GGA-PBEsol predicts that FeV4W (Cmmm) has a lowest optical phonon at the zone centre (negative if imaginary) of 180.2 cm⁻¹.

GGA-PBEsol predicts that Al3La3PdSi2 (P-62m) has a lowest optical phonon at the zone centre (negative if imaginary) of 80.68 cm⁻¹, a resistivity from phonons at 300 K (in the basal plane) of 88.17 μΩ cm, a resistivity from phonons at 300 K (along c) of 104.8 μΩ cm, an electron-phonon coupling constant λ of 0.639 and an electrons' mean free path at 300 K of 3.412 nm.

GGA-PBEsol predicts that AgAlMg (Cmcm) has a lowest optical phonon at the zone centre (negative if imaginary) of 47.99 cm⁻¹, an electron-phonon coupling constant λ of 0.418 and an electrons' mean free path at 300 K of 12.02 nm.

PET-OMat-S (machine-learned potential) predicts that ordered Cd0.2Hg0.6Zn0.2S (R3m) (at 0.5 GPa) has a lowest optical phonon at the zone centre (negative if imaginary) of 21.11 cm⁻¹.

LDA gives RbZnAs (P63/mmc) a lowest optical phonon at the zone centre (negative if imaginary) of 47.17 cm⁻¹.

GGA-PBEsol predicts that F6PbRb2Zn (Fm-3m) (at 5 GPa) has a lowest optical phonon at the zone centre (negative if imaginary) of -83.13 cm⁻¹, a mean electronic relative permittivity of 2.788, a long-wavelength refractive index (mean over directions) of 1.670 and a birefringence (extraordinary less ordinary index) of 0.000.

MACE-MPA-0 (machine-learned potential) predicts that ordered Zn0.5Cd0.5Se0.25Te0.75 (C2) (on the lattice of Zn2Cd2STe3) has a lowest optical phonon at the zone centre (negative if imaginary) of 39.89 cm⁻¹.

SG4 predicts that AlCo4Nb (F-43m) has a lowest optical phonon at the zone centre (negative if imaginary) of 28.98 cm⁻¹.

MACE-MPA-0 (machine-learned potential) predicts that As3Ga7P3Sb (R3m) (+2.4% uniaxial strain along [0001]) has a lowest optical phonon at the zone centre (negative if imaginary) of 32.17 cm⁻¹.

PET-OMat-S (machine-learned potential) gives GaHf2Mn3 (R-3m) (+0.5% biaxial strain in the (0001) plane) a lowest optical phonon at the zone centre (negative if imaginary) of 117.9 cm⁻¹.

r²SCAN gives AgKSe (P4/nmm) a lowest optical phonon at the zone centre (negative if imaginary) of 41.58 cm⁻¹.

r²SCAN gives ordered Cd0.4Hg0.4Zn0.2Te (Cm) a lowest optical phonon at the zone centre (negative if imaginary) of 20.74 cm⁻¹.

rVV10 gives S2Sb2Se (R-3m) (at 4.5 GPa) a lowest optical phonon at the zone centre (negative if imaginary) of 61.05 cm⁻¹.

r²SCAN gives orthorhombic BaSi2 (Pnma) (+1% uniaxial strain along [001]) a lowest optical phonon at the zone centre (negative if imaginary) of 54.14 cm⁻¹.

LDA predicts that InSSbSe2 (P3m1) (+4.5% shear strain between [11-20] and [1-100]) has a lowest optical phonon at the zone centre (negative if imaginary) of 37.59 cm⁻¹.

r2SCAN+D3(BJ) predicts that Pt3SSe5 (P3m1) has a lowest optical phonon at the zone centre (negative if imaginary) of 26.01 cm⁻¹.

SOGGA predicts that Ruddlesden-Popper Ba2O4Zr (at 9 GPa) has a lowest optical phonon at the zone centre (negative if imaginary) of 97.70 cm⁻¹, a mean electronic relative permittivity of 4.680, a long-wavelength refractive index (mean over directions) of 2.163 and a birefringence (extraordinary less ordinary index) of 0.051.

rVV10 predicts that SP2O6F2 (P-3) has a lowest optical phonon at the zone centre (negative if imaginary) of -176.8 cm⁻¹.

HSE06 gives Ca2BiSb2 (Immm) a lowest optical phonon at the zone centre (negative if imaginary) of 53.47 cm⁻¹.

rev-vdW-DF2 predicts that Ag2Cs3I (P4/mmm) has a lowest optical phonon at the zone centre (negative if imaginary) of 29.46 cm⁻¹.

GFN1-xTB (tight binding) predicts that wurtzite indium monophosphide (-0.75% uniaxial strain along [1-100]) has a lowest optical phonon at the zone centre (negative if imaginary) of 45.67 cm⁻¹.

r²SCAN predicts that ordered ZnSe0.25S0.5Te0.25 (I-4) (+2% biaxial strain in the (100) plane, other dimensions held) has a lowest optical phonon at the zone centre (negative if imaginary) of 75.65 cm⁻¹, a mean electronic relative permittivity of 6.375 and a long-wavelength refractive index (mean over directions) of 2.525.

GGA-PBEsol gives ordered Mg0.25Cd0.5Hg0.25Se (I-42m) a lowest optical phonon at the zone centre (negative if imaginary) of 33.43 cm⁻¹.

PET-MAD-S 1.6 (machine-learned potential) gives Al4CuPtZr2 (Amm2) a lowest optical phonon at the zone centre (negative if imaginary) of 108.9 cm⁻¹.